Relaxed structures from a DFT study of Al on Cd's site at the Cd core of the Frank partial of interstitial type in CdTe (F-43m)

They can include metastable forms and reference structures, such as a clean host or a free molecule. Learned potentials proposed many of the starting structures, and made any amorphous part.

The defect in the dipole's cell (AlCd311Te312, charge +1), relaxed in r2SCAN:
624
Lattice="24.1519 -24.6526 0.0031 23.9229 24.6526 -0.1369 0 0 18.5481" pbc="T T T"
Te 33.55 3.317 -0.057
Te 19.861 7.139 -0.051
Te 28.039 7.09 -0.078
Cd 22.585 8.013 -0.066
Cd 30.713 8.107 -0.104
Te 22.671 10.867 -0.087
Te 30.76 10.979 -0.117
Cd 25.367 11.789 -0.102
Cd 17.412 12.184 -0.071
Te 27.932 -15.608 -0.028
Cd 30.622 -14.75 -0.022
Te 14.685 -12.54 0.007
Te 30.638 -11.932 -0.024
Te 22.634 -11.832 -0.027
Cd 17.25 -11.266 -0.012
Cd 33.406 -11.323 -0.023
Cd 25.302 -10.85 -0.029
Te 33.375 -8.465 -0.023
Te 17.358 -8.42 -0.008
Cd 12.053 -8.173 0.021
Te 25.34 -8.01 -0.027
Cd 36.15 -7.914 -0.017
Cd 19.932 -7.168 -0.021
Cd 28.041 -7.106 -0.026
Te 12.222 -5.346 0.048
Cd 6.769 -5.112 0.007
Te 36.127 -5.022 0.018
Te 19.961 -4.307 -0.018
Te 28.106 -4.255 -0.022
Cd 30.843 -3.422 -0.015
Cd 22.635 -3.308 -0.022
Te 6.71 -2.291 -0.006
Te 30.862 -0.536 0.009
Te 22.613 -0.45 -0.027
Cd 17.048 0.308 -0.025
Cd 33.58 0.359 -0.025
Cd 25.332 0.461 -0.019
Te 17.012 3.326 0.028
Te 25.303 3.314 -0.041
Cd 28.024 4.234 -0.047
Cd 19.739 4.254 -0.024
Cd 35.866 5.034 -0.045
Te 11.853 8.564 0.03
Cd 14.692 8.78 -0.018
Te 14.631 11.654 -0.031
Cd 11.82 5.805 0.298
Cd 37.745 1.975 1.121
Te 8.082 1.552 2.005
Te 42.97 -2.275 2.107
Al 40.516 -1.313 2.057
Cd 13.666 -1.042 2.095
Cd 45.528 2.412 2.117
Cd 39.977 5.786 2.149
Cd 24.132 23.236 2.139
Te 40.241 -5.86 2.195
Cd 42.956 -5.144 2.171
Te 16.003 -4.69 2.238
Cd 8.06 -1.247 2.221
Te 40.433 1.288 2.185
Cd 5.383 2.395 2.172
Te 12.858 4.12 2.24
Te 32.099 7.182 2.214
Cd 26.66 8.016 2.24
Cd 34.555 8.677 2.162
Te 26.725 10.866 2.216
Te 34.687 11.52 2.184
Cd 21.37 11.864 2.233
Cd 29.392 11.888 2.201
Te 21.41 14.707 2.205
Te 29.455 14.742 2.186
Cd 24.106 15.595 2.194
Cd 16.078 15.963 2.228
Cd 32.042 15.953 2.185
Te 24.109 18.43 2.166
Cd 26.765 19.41 2.171
Te 24.225 -23.25 2.261
Te 21.394 -19.438 2.288
Cd 24.024 -18.417 2.284
Te 16.016 -16.067 2.311
Te 31.923 -15.744 2.286
Te 23.964 -15.595 2.289
Cd 18.619 -14.905 2.296
Cd 26.623 -14.629 2.285
Te 34.681 -12.341 2.321
Te 18.656 -12.076 2.302
Cd 13.289 -11.764 2.33
Te 26.636 -11.801 2.292
Cd 21.268 -10.929 2.292
Cd 29.336 -10.928 2.293
Te 37.417 -9.035 2.301
Te 21.311 -8.083 2.294
Te 29.366 -8.091 2.294
Cd 15.942 -7.548 2.279
Cd 32.114 -7.357 2.292
Cd 23.979 -7.082 2.293
Te 8.223 -5.869 2.302
Te 32.15 -4.487 2.302
Te 24.027 -4.232 2.29
Cd 18.556 -3.401 2.301
Cd 26.731 -3.315 2.296
Te 2.834 -2.405 2.308
Te 18.499 -0.514 2.301
Te 26.745 -0.46 2.297
Cd 29.467 0.441 2.322
Cd 21.201 0.471 2.288
Te 21.159 3.333 2.293
Te 29.433 3.303 2.274
Cd 23.896 4.226 2.281
Cd 32.127 4.284 2.251
Te 37.435 4.499 2.251
Cd 15.647 4.593 2.271
Te 5.051 5.207 2.265
Cd 7.697 6.1 2.275
Te 23.955 7.08 2.254
Te 15.836 7.515 2.287
Cd 18.59 8.22 2.269
Te 18.639 11.081 2.253
Cd 13.332 12.744 2.287
Te 13.427 -8.926 2.358
Cd 10.8 -4.61 2.364
Cd 34.926 -3.82 2.36
Te 34.862 -0.88 2.352
Cd 10.535 9.485 2.38
Te 10.871 -1.772 2.462
Cd 37.045 0.095 3.917
Te 39.149 -2.009 4.188
Cd 11.777 5.481 4.449
Te 22.827 22.239 4.431
Cd 25.523 -22.234 4.541
Cd 38.947 -4.831 4.483
Cd 44.367 -1.4 4.453
Te 4.014 1.439 4.473
Te 44.332 1.397 4.452
Cd 8.977 2.36 4.534
Te 41.388 5.029 4.466
Te 35.964 7.896 4.475
Cd 30.714 8.108 4.533
Cd 38.49 9.263 4.498
Te 30.76 10.98 4.52
Cd 25.372 11.794 4.535
Cd 33.294 12.318 4.505
Te 25.427 14.64 4.512
Cd 28.092 15.635 4.504
Cd 20.114 15.713 4.512
Te 20.123 18.544 4.473
Te 28.108 18.477 4.481
Cd 22.82 19.405 4.484
Te 25.306 -19.412 4.595
Cd 20.073 -18.538 4.615
Cd 27.944 -18.436 4.589
Te 20.004 -15.728 4.618
Te 27.928 -15.616 4.597
Cd 30.612 -14.751 4.586
Cd 22.634 -14.661 4.611
Te 14.696 -12.551 4.636
Te 30.637 -11.931 4.609
Te 22.632 -11.829 4.614
Cd 33.397 -11.287 4.638
Cd 17.248 -11.244 4.61
Cd 25.301 -10.851 4.612
Te 9.503 -9.494 4.646
Te 17.339 -8.397 4.597
Te 33.375 -8.44 4.62
Te 25.34 -8.011 4.613
Cd 36.154 -7.904 4.628
Cd 19.928 -7.182 4.612
Cd 28.041 -7.108 4.615
Cd 6.799 -5.079 4.599
Te 19.97 -4.32 4.601
Te 28.101 -4.257 4.617
Cd 14.689 -3.945 4.631
Cd 30.839 -3.429 4.619
Cd 22.64 -3.309 4.605
Te 6.829 -2.249 4.564
Cd 4.147 -1.38 4.598
Te 22.622 -0.453 4.599
Cd 17.099 0.407 4.627
Cd 33.547 0.365 4.629
Cd 25.339 0.461 4.612
Cd 41.686 2.245 4.582
Te 25.308 3.313 4.599
Te 33.542 3.321 4.573
Te 16.965 3.366 4.59
Cd 28.028 4.234 4.593
Cd 19.721 4.253 4.602
Cd 35.854 5.047 4.585
Te 8.971 5.166 4.599
Te 19.86 7.138 4.589
Te 28.04 7.089 4.558
Cd 22.586 8.011 4.575
Te 11.837 8.326 4.633
Cd 14.644 8.745 4.59
Te 22.677 10.866 4.55
Te 14.596 11.615 4.603
Cd 17.379 12.154 4.573
Te 17.374 14.992 4.556
Cd 12.029 -8.13 4.676
Te 36.128 -5.01 4.672
Te 14.583 -1.086 4.683
Te 30.838 -0.542 4.654
Te 12.136 -5.295 4.751
Te 11.719 1.759 4.936
Cd 11.553 -1.101 5.087
Cd 37.739 1.975 5.674
Cd 40.51 -1.384 6.649
Cd 24.127 23.234 6.739
Te 40.23 -5.789 6.821
Cd 42.99 -5.176 6.814
Te 43.112 -2.363 6.758
Te 7.677 1.393 6.796
Te 40.316 1.387 6.845
Cd 45.591 2.392 6.773
Cd 39.947 5.746 6.781
Cd 34.558 8.669 6.797
Te 34.688 11.512 6.819
Cd 29.391 11.886 6.839
Te 21.405 14.708 6.832
Te 29.447 14.74 6.826
Cd 24.102 15.597 6.827
Cd 32.027 15.964 6.821
Te 24.119 18.433 6.798
Cd 26.78 19.416 6.795
Te 24.298 -23.245 6.881
Te 21.399 -19.455 6.927
Te 29.206 -19.401 6.92
Cd 24.021 -18.424 6.913
Te 16.009 -16.092 6.947
Te 31.906 -15.706 6.917
Te 23.971 -15.601 6.925
Cd 18.599 -14.9 6.929
Cd 26.633 -14.641 6.922
Te 34.689 -12.385 6.931
Te 18.642 -12.068 6.932
Te 26.636 -11.81 6.928
Cd 21.258 -10.93 6.932
Cd 29.334 -10.936 6.929
Te 37.419 -9.041 6.935
Te 21.302 -8.083 6.932
Te 29.368 -8.097 6.932
Cd 15.971 -7.612 6.945
Cd 32.113 -7.347 6.941
Cd 23.972 -7.08 6.929
Te 8.162 -5.859 6.949
Te 16.089 -4.76 6.932
Te 32.149 -4.478 6.94
Te 24.015 -4.23 6.929
Cd 18.602 -3.386 6.92
Cd 26.721 -3.315 6.934
Te 2.847 -2.397 6.891
Te 18.542 -0.507 6.923
Te 26.733 -0.461 6.94
Cd 21.231 0.477 6.918
Cd 5.074 2.442 6.875
Te 21.152 3.339 6.921
Te 29.433 3.301 6.913
Cd 23.89 4.227 6.914
Cd 32.129 4.284 6.89
Te 37.393 4.48 6.877
Cd 7.714 6.154 6.906
Te 23.959 7.08 6.892
Te 32.098 7.181 6.851
Te 15.81 7.499 6.922
Cd 26.664 8.015 6.877
Cd 18.583 8.213 6.907
Cd 10.537 9.421 6.923
Te 26.724 10.865 6.855
Te 18.634 11.072 6.891
Cd 21.366 11.865 6.863
Cd 13.333 12.742 6.925
Cd 16.071 16.037 6.858
Cd 13.293 -11.785 6.953
Te 13.439 -8.95 6.971
Cd 34.921 -3.786 7.009
Cd 8.076 -1.421 6.95
Te 34.918 -0.846 6.971
Cd 29.454 0.438 6.971
Cd 15.905 4.544 6.98
Cd 10.693 -4.532 7.083
Te 12.977 4.727 7.102
Te 10.748 -1.763 7.601
Te 12.017 2.143 7.643
Cd 37.044 0.052 8.698
Te 14.532 -0.917 8.822
Cd 9.217 2.52 8.802
Te 39.02 -2.054 8.944
Cd 44.41 -1.421 9.08
Te 44.304 1.384 9.064
Te 41.389 5.063 9.106
Te 35.966 7.898 9.113
Cd 38.493 9.266 9.132
Cd 33.294 12.321 9.136
Te 25.413 14.635 9.149
Cd 28.077 15.625 9.143
Te 20.142 18.526 9.125
Te 28.073 18.464 9.128
Cd 22.827 19.417 9.115
Te 22.884 22.247 9.075
Cd 25.459 -22.234 9.249
Te 25.288 -19.411 9.237
Cd 20.077 -18.524 9.245
Cd 27.925 -18.436 9.24
Te 20.003 -15.715 9.245
Te 27.925 -15.618 9.246
Cd 22.635 -14.662 9.242
Te 22.633 -11.83 9.247
Cd 25.301 -10.851 9.244
Te 25.337 -8.011 9.246
Cd 28.038 -7.108 9.247
Cd 38.894 -4.845 9.151
Cd 14.662 -3.763 9.159
Cd 4.044 -1.398 9.244
Te 22.614 -0.45 9.249
Cd 33.573 0.362 9.25
Te 3.936 1.422 9.225
Cd 41.657 2.273 9.178
Te 25.304 3.314 9.235
Te 33.539 3.32 9.213
Cd 28.026 4.233 9.23
Cd 35.85 5.046 9.222
Te 9.052 5.26 9.216
Te 19.86 7.139 9.226
Te 28.04 7.089 9.197
Cd 22.584 8.013 9.208
Cd 30.715 8.107 9.171
Te 22.67 10.867 9.185
Te 30.761 10.979 9.157
Te 14.629 11.65 9.239
Cd 25.365 11.79 9.172
Cd 17.406 12.193 9.207
Te 17.38 15.027 9.175
Cd 20.131 15.704 9.158
Cd 30.614 -14.764 9.253
Te 14.688 -12.547 9.278
Te 30.625 -11.946 9.251
Cd 17.25 -11.267 9.261
Cd 33.393 -11.347 9.253
Te 9.505 -9.493 9.271
Te 33.35 -8.492 9.251
Te 17.358 -8.421 9.265
Cd 12.053 -8.174 9.296
Cd 36.125 -7.953 9.261
Cd 19.933 -7.169 9.253
Te 12.221 -5.346 9.324
Cd 6.765 -5.111 9.282
Te 36.072 -5.07 9.297
Te 19.962 -4.307 9.256
Te 28.099 -4.258 9.25
Cd 30.835 -3.426 9.256
Cd 22.636 -3.308 9.252
Te 6.705 -2.291 9.266
Te 30.855 -0.54 9.287
Cd 17.048 0.308 9.25
Cd 25.333 0.461 9.262
Te 17.011 3.326 9.302
Cd 19.739 4.253 9.251
Te 11.851 8.561 9.303
Cd 14.69 8.777 9.254
Cd 11.819 5.803 9.572
Cd 37.723 1.996 10.385
Cd 40.469 -1.393 11.276
Te 8.081 1.55 11.279
Cd 42.989 -5.158 11.443
Te 43.095 -2.35 11.378
Cd 13.66 -1.043 11.368
Cd 5.38 2.388 11.447
Cd 45.49 2.391 11.407
Cd 39.964 5.763 11.428
Cd 34.557 8.683 11.427
Te 24.102 18.431 11.443
Cd 26.757 19.41 11.447
Cd 24.128 23.224 11.413
Te 24.198 -23.26 11.542
Te 40.234 -5.808 11.458
Te 16.004 -4.69 11.511
Cd 8.051 -1.249 11.497
Te 40.34 1.391 11.476
Te 12.857 4.116 11.513
Cd 32.127 4.284 11.526
Te 37.397 4.529 11.524
Cd 15.645 4.592 11.545
Te 5.049 5.2 11.539
Cd 7.694 6.094 11.549
Te 23.955 7.082 11.529
Te 32.103 7.183 11.488
Cd 26.661 8.017 11.514
Cd 18.587 8.223 11.543
Te 26.725 10.867 11.491
Te 18.636 11.084 11.528
Te 34.687 11.525 11.455
Cd 21.369 11.86 11.508
Cd 29.392 11.89 11.475
Te 21.407 14.699 11.481
Te 29.452 14.744 11.461
Cd 24.1 15.597 11.469
Cd 16.077 16.023 11.497
Cd 32.042 15.951 11.459
Te 21.387 -19.45 11.564
Cd 24.014 -18.427 11.559
Te 16.015 -16.078 11.585
Te 31.92 -15.751 11.56
Te 23.959 -15.603 11.563
Cd 18.61 -14.905 11.571
Cd 26.616 -14.636 11.559
Te 34.68 -12.349 11.596
Te 18.655 -12.075 11.577
Cd 13.293 -11.767 11.6
Te 26.628 -11.807 11.566
Cd 21.266 -10.928 11.567
Cd 29.328 -10.936 11.567
Te 37.421 -9.047 11.572
Te 13.429 -8.928 11.631
Te 21.311 -8.082 11.568
Te 29.354 -8.1 11.568
Cd 15.943 -7.548 11.552
Cd 32.103 -7.37 11.566
Cd 23.98 -7.082 11.568
Te 8.22 -5.87 11.576
Cd 10.798 -4.61 11.638
Te 32.126 -4.5 11.575
Te 24.028 -4.232 11.565
Cd 34.902 -3.839 11.631
Cd 18.557 -3.401 11.576
Cd 26.733 -3.314 11.572
Te 2.837 -2.406 11.582
Te 34.875 -0.9 11.616
Te 18.499 -0.514 11.575
Te 26.753 -0.459 11.576
Cd 29.479 0.438 11.609
Cd 21.201 0.471 11.563
Te 21.16 3.334 11.567
Te 29.434 3.301 11.551
Cd 23.897 4.228 11.556
Te 15.834 7.514 11.56
Cd 13.334 12.737 11.559
Te 10.865 -1.771 11.737
Cd 10.533 9.478 11.655
Cd 37.074 -0.004 13.221
Te 39.05 -2.054 13.65
Cd 44.393 -1.415 13.688
Te 4.01 1.435 13.748
Te 44.268 1.387 13.733
Cd 11.778 5.479 13.721
Te 22.859 22.239 13.731
Cd 25.517 -22.246 13.808
Cd 38.894 -4.848 13.766
Te 6.821 -2.249 13.841
Cd 41.609 2.257 13.84
Cd 8.977 2.359 13.807
Te 41.387 5.055 13.757
Te 28.043 7.091 13.831
Te 35.957 7.927 13.754
Cd 22.585 8.014 13.85
Cd 30.718 8.108 13.807
Cd 38.498 9.266 13.769
Te 22.675 10.869 13.828
Te 30.762 10.98 13.794
Cd 25.37 11.797 13.809
Cd 17.372 12.168 13.843
Cd 33.298 12.316 13.78
Te 25.424 14.643 13.787
Te 17.362 15.007 13.823
Cd 28.089 15.637 13.779
Cd 20.112 15.694 13.797
Te 20.125 18.517 13.761
Te 28.103 18.479 13.757
Cd 22.81 19.409 13.761
Te 25.302 -19.422 13.868
Cd 20.073 -18.529 13.887
Cd 27.939 -18.444 13.862
Te 20.005 -15.719 13.891
Te 27.92 -15.624 13.871
Cd 30.605 -14.764 13.859
Cd 22.634 -14.657 13.883
Te 14.699 -12.548 13.91
Te 30.623 -11.945 13.883
Te 22.632 -11.826 13.889
Cd 33.383 -11.311 13.911
Cd 17.249 -11.241 13.885
Cd 25.301 -10.849 13.887
Te 9.504 -9.495 13.919
Te 33.349 -8.467 13.893
Te 17.34 -8.394 13.872
Cd 12.03 -8.131 13.948
Te 25.341 -8.009 13.889
Cd 36.129 -7.953 13.894
Cd 19.929 -7.181 13.886
Cd 28.042 -7.105 13.891
Cd 6.796 -5.08 13.873
Te 36.076 -5.069 13.933
Te 19.971 -4.319 13.875
Te 28.103 -4.254 13.895
Cd 14.688 -3.946 13.903
Cd 30.842 -3.426 13.896
Cd 22.642 -3.308 13.88
Cd 4.136 -1.384 13.88
Te 22.624 -0.452 13.873
Te 30.874 -0.537 13.934
Cd 17.097 0.408 13.9
Cd 33.594 0.37 13.895
Cd 25.341 0.461 13.886
Te 25.31 3.314 13.874
Te 33.546 3.326 13.851
Te 16.965 3.366 13.864
Cd 28.03 4.235 13.868
Cd 19.72 4.254 13.875
Cd 35.838 5.087 13.857
Te 8.972 5.165 13.873
Te 19.859 7.139 13.862
Te 11.836 8.324 13.908
Cd 14.643 8.743 13.864
Te 14.593 11.612 13.88
Te 12.137 -5.296 14.023
Te 14.581 -1.087 13.955
Te 11.719 1.76 14.214
Cd 11.553 -1.1 14.36
Cd 37.649 2.036 14.83
Cd 40.527 -1.354 15.937
Te 43.116 -2.358 16.014
Cd 45.586 2.391 16.001
Cd 24.123 23.235 16.048
Te 40.221 -5.785 16.102
Cd 42.98 -5.171 16.078
Te 7.68 1.392 16.071
Te 40.223 1.402 16.124
Cd 5.077 2.443 16.144
Te 37.388 4.498 16.144
Cd 39.944 5.759 16.063
Te 32.1 7.18 16.127
Cd 26.664 8.016 16.149
Cd 34.557 8.672 16.087
Te 26.725 10.866 16.127
Te 34.688 11.515 16.1
Cd 21.365 11.868 16.144
Cd 29.392 11.887 16.112
Te 21.403 14.711 16.123
Te 29.448 14.74 16.099
Cd 24.101 15.599 16.104
Cd 16.069 16.04 16.137
Cd 32.028 15.962 16.095
Te 24.116 18.436 16.077
Cd 26.778 19.416 16.073
Te 24.294 -23.245 16.156
Te 21.402 -19.455 16.196
Te 29.207 -19.4 16.192
Cd 24.023 -18.422 16.183
Te 16.008 -16.081 16.229
Te 31.906 -15.705 16.191
Te 23.972 -15.6 16.197
Cd 18.6 -14.896 16.203
Cd 26.633 -14.639 16.196
Te 34.689 -12.386 16.207
Te 18.643 -12.064 16.207
Cd 13.293 -11.783 16.226
Te 26.637 -11.808 16.202
Cd 21.259 -10.928 16.208
Cd 29.335 -10.933 16.204
Te 37.418 -9.043 16.211
Te 13.44 -8.948 16.245
Te 21.304 -8.081 16.208
Te 29.371 -8.094 16.207
Cd 15.971 -7.611 16.219
Cd 32.117 -7.343 16.214
Cd 23.974 -7.078 16.204
Te 8.163 -5.86 16.221
Te 16.089 -4.759 16.206
Te 32.158 -4.473 16.218
Te 24.018 -4.228 16.205
Cd 18.602 -3.386 16.194
Cd 26.724 -3.313 16.211
Te 2.843 -2.396 16.182
Cd 8.076 -1.422 16.223
Te 18.542 -0.506 16.196
Te 26.74 -0.458 16.212
Cd 29.463 0.44 16.237
Cd 21.229 0.477 16.19
Te 21.152 3.34 16.194
Te 29.437 3.303 16.188
Cd 23.889 4.229 16.187
Cd 32.133 4.282 16.168
Cd 7.715 6.155 16.18
Te 23.96 7.081 16.166
Te 15.81 7.501 16.198
Cd 18.583 8.215 16.179
Cd 10.537 9.421 16.198
Te 18.633 11.074 16.157
Cd 13.334 12.741 16.203
Cd 34.933 -3.799 16.261
Te 34.974 -0.853 16.272
Cd 15.905 4.545 16.255
Cd 10.694 -4.533 16.355
Te 12.977 4.728 16.377
Te 10.748 -1.764 16.874
Te 12.018 2.144 16.921
Cd 37.12 0.047 17.952
Te 14.533 -0.916 18.096
Cd 9.218 2.523 18.076
Cd 44.376 -1.394 18.323
Te 44.326 1.404 18.33
Cd 14.662 -3.762 18.433
Te 39.203 -2.017 18.436
Cd 41.675 2.257 18.365
Te 41.388 5.042 18.386
Te 35.968 7.888 18.399
Cd 38.485 9.274 18.408
Cd 33.292 12.322 18.415
Te 25.417 14.633 18.422
Te 17.387 15.019 18.444
Cd 28.08 15.624 18.417
Cd 20.129 15.731 18.443
Te 28.077 18.462 18.401
Te 20.13 18.561 18.411
Cd 22.83 19.419 18.392
Te 22.842 22.253 18.376
Cd 25.47 -22.22 18.509
Te 25.294 -19.4 18.509
Cd 20.077 -18.532 18.512
Cd 27.933 -18.426 18.513
Te 20.003 -15.722 18.517
Cd 22.635 -14.664 18.514
Te 9.505 -9.493 18.546
Cd 38.949 -4.839 18.451
Cd 4.053 -1.395 18.524
Te 3.943 1.425 18.498
Te 9.053 5.263 18.49
